Within DFT-r2SCAN, orthorhombic Rh2Pt3Sn (space group Fddd, orthorhombic) is found to have a theoretical band gap with spin-orbit coupling of 0.00 eV.
Within DFT-HSE06, tetragonal CePaO4 (space group I4_1/amd, tetragonal) is found to have a theoretical band gap of 1.41 eV.
Within r²SCAN+U shifted to the HSE06 gap, CoGeTeO6 (space group P-31c) is found to have an onset of direct absorption at 1 per μm of 4.16 eV, a theoretical onset above band gap of 0.62 eV, an onset of direct absorption at 10 per μm of 4.97 eV, a direct absorption at 589 nm of 0.00 per μm and an efficiency of an ideal solar cell 0.5 μm thick by direct absorption of 0.0 %.
Within DFT-r2SCAN, hexagonal YTa2B6 (space group P6/mmm, hexagonal) is found to have a permittivity at 633 nm (ε1) of -0.38 and a permittivity at 633 nm (ε2) of 15.
Within r²SCAN+rVV10 shifted to the HSE06 gap, monoclinic SnGe2Se6 (space group C2/c, monoclinic) is found to have a theoretical onset above band gap of 0.10 eV, an onset of direct absorption at 10 per μm of 2.44 eV, a direct absorption at 589 nm of 0.96 per μm and an efficiency of an ideal solar cell 0.5 μm thick by direct absorption of 19.9 %.
tetragonal CaAgBi2 (space group P4/mmm, tetragonal) was studied in r²SCAN+rVV10, where its interband ε2 (3 eV) equals 8.0 and its interband ε2 (5 eV) equals 5.8.
NiCuIn3 (space group Imma) was studied in DFT-r2SCAN, where its states at the Fermi level per eV per atom of its element (Ni 3d) equals 0.39, its states at the Fermi level per eV per atom of its element (Cu 3d) equals 0.070, its states at the Fermi level per eV per atom of its element (In 5s) equals 0.063 and its states at the Fermi level per eV per atom of its element (In 5p) equals 0.25.
Within DFT-r2SCAN, tetragonal NiPdIO6 (space group P4_2nm, tetragonal) is found to have an energy of formation of -0.51 eV per atom.
Within r²SCAN+rVV10, Ca3EuSb2O (space group I4mm) is found to have a theoretical whole band gap of the insulating spin of 1.18 eV.
Within DFT-r2SCAN, rhombohedral Li4Y3NpSe8 (space group R-3m, rhombohedral) is found to have a sizes of spin moments (with spin-orbit coupling, Np) of 3.55 μB.
Within r²SCAN+rVV10, tetragonal Rb3TlI4 (space group I4/mmm, tetragonal) is found to have a field gradient Vzz (Tl) of -2.89 ×10²¹ V/m² and a field gradient's asymmetry (Tl) of 0.00.
monoclinic Sc3Hf4N8 (space group C2/m, monoclinic) was studied in DFT-r2SCAN, where its unscreened plasma energy of free electrons equals 3.91 eV, its least unscreened plasma energy over polarisations equals 3.60 eV, its lowest plasmon equals 1.48 eV, its width of clear window above plasmon equals 0.97 eV, its sunlight absorbed by an opaque piece equals 64 % and its daylight through a 10 nm film equals 73 %.